First-principles data

1. the reaction SiH2Br2* → SiH2Br* + Br* on Si-terminated tetragonal WSi2(112): rev-vdW-DF2 dTS(Si-Br), breaking bond 2.40 angstrom, magnitude of the TS imaginary frequency with the slab atoms held fixed 93 1/cm, net Bader charge on the adsorbate in the activated complex -0.10 e, zero-point energy correction to the forward activation energy -0.03 eV
2. gaseous Rh(O)H⁻, doublet, anion of: hydridooxorhodium: r2SCAN-D4//ωB97X-D3(BJ) (remark: a ground state's spin is unsure) electronic energy of the quartet relative to the doublet 0.39 eV
3. wurtzite beryllia (space group P63mc), P_O center: HSE06 minimum P–O interatomic distance in charge state +5 1.61 angstrom, P displacement from the ideal lattice site, charge state +5 1.36 angstrom, minimum P–O interatomic distance in charge state +2 1.75 angstrom, P displacement from the ideal lattice site, charge state +2 0.41 angstrom, minimum P–O interatomic distance in charge state +1 1.89 angstrom, P displacement from the ideal lattice site, charge state +1 0.30 angstrom
4. otherwise H-covered Si(110), reaction SiF4(g) → SiF3* + F* (dissociative adsorption) at two bonded surface atoms (bare Si and bare Si), 1.25 nm² cell: transition-state theory on HSE06-D3(BJ)//r2SCAN+rVV10 (remark: r2SCAN+rVV10 missed its lab check on barriers) lg(r/s⁻¹) per vacant site for reaction from the gas phase at 400 °C and 1 Torr -0.5, lg(r/s⁻¹) per vacant site for reaction from the gas phase at 600 °C and 1 Torr 0.1, lg(r/s⁻¹) per vacant site for reaction from the gas phase at 800 °C and 1 Torr 0.6, lg(r/s⁻¹) per vacant site for reaction from the gas phase at 1000 °C and 1 Torr 0.9, log10(kf/s⁻¹) at 400 °C starting from the adsorbed pre-reaction complex 7.4, log10(kf/s⁻¹) at 600 °C starting from the adsorbed pre-reaction complex 8.4